With r2SCAN, we obtain for an interstitial H atom near the interface of a HfSiO₄ layer on Si(001) (6.8 Å into the amorphous HfSiO4 from interface 1, the upper (001) face of Si against HfSiO4, bonded to 1 O at charge +1, bonded to 1 Hf at charge -1) (remark: one site in one model; shallow levels aren't counted) a stable charge with the Fermi level at the VBM of Si of 1 e and a stable charge with the Fermi level at the CBM of Si of -1 e.
Calculations on near-interface O vacancy in Si₄O₅N₂/Si(001) (4.7 Å from interface 1 in a-Si₄O₅N₂, coordinated by 2 Si) with HSE06 (remark: one site in one model; shallow levels aren't counted; the defect moves or rebonds away from this site; its rebonding leaves an atom further out short of a bond) yield a stable charge with the Fermi level at the VBM of Si of 1 e and a stable charge with the Fermi level at the CBM of Si of 0.00 e.